DFT results

We ran MACE-MPA-0 (machine-learned potential) on MgCd2Zn2Se5 in R3m, #160 and found that its elastic constant C44 is 13.97 GPa, its Poisson's ratio (Hill average) is 0.335, its longitudinal speed of sound in a polycrystal is 3.784 km/s, its transverse speed of sound in a polycrystal is 1.886 km/s and its elastic Debye temperature is 210.2 K.
We ran r²SCAN on Zr3ScCo8Al4 in Pm-3m, #221 and found that its elastic constant C44 is 83.78 GPa, its largest spin moment on one atom is 0.902 μB, its energy of mixing from ZrCo2Al and ScCo2Al in the Pm-3m structure is -23.55 meV/atom, its Poisson's ratio (Hill average) is 0.272, its longitudinal speed of sound in a polycrystal is 6.159 km/s and its transverse speed of sound in a polycrystal is 3.449 km/s.
We ran SevenNet-0 (machine-learned potential) on TaMo6 in I4/mmm and found that its elastic constant C44 is 22.21 GPa, its Poisson's ratio (Hill average) is 0.431, its longitudinal speed of sound in a polycrystal is 4.656 km/s, its transverse speed of sound in a polycrystal is 1.619 km/s and its elastic Debye temperature is 216.0 K.
We ran PET-OMat-S (machine-learned potential) on Sc2Te3 in R-3c, #167 and found that its elastic constant C44 is 28.36 GPa, its Poisson's ratio (Hill average) is 0.301, its longitudinal speed of sound in a polycrystal is 3.910 km/s, its transverse speed of sound in a polycrystal is 2.084 km/s and its elastic Debye temperature is 221.4 K.
We ran Stillinger-Weber (force field) on Zn5HgSe4Te2 in P31m and found that its elastic constant C44 is 26.70 GPa, its highest zone-centre vibration of the computed cell is 315.9 cm⁻¹, its energy of mixing from Hg3Se2Te and Zn3Se2Te in the P31m structure is 0.988 meV/atom, its Poisson's ratio (Hill average) is 0.313, its longitudinal speed of sound in a polycrystal is 4.280 km/s and its transverse speed of sound in a polycrystal is 2.235 km/s.
We ran PET-OMat-S (machine-learned potential) on TiTa2NbC4 in I-4m2, #119 and found that its elastic constant C44 is 144.2 GPa, its Poisson's ratio (Hill average) is 0.251, its longitudinal speed of sound in a polycrystal is 7.162 km/s, its transverse speed of sound in a polycrystal is 4.128 km/s and its elastic Debye temperature is 612.5 K.
We ran LDA on Ba3Au in R-3m, #166 and found that its elastic constant C44 is 4.25 GPa.
When Mn2Fe5Ni7 in P4/mmm, #123 is calculated with MACE-MPA-0 (machine-learned potential), the elastic constant C44 is 118.7 GPa and the Poisson's ratio (Hill average) is 0.268.